Simulation summary

| Compound | Case | Theory | Remark | Energy to release H to an interstitial site 5.8 Å into amorphous InGaZn₄O₇, Fermi level at the VBM of amorphous InGaZn₄O₇ [eV] |
|---|---|---|---|---|
| N on O's site with added H near the interface of amorphous HfO2 on amorphous InGaZn4O7 | 2.7 Å into the amorphous InGaZn4O7 from interface 1 | HSE06 | one site in one model; includes a wider rearrangement of the stack; the passivant doesn't stay bonded at the defect; not checked against measurements | 0.59 |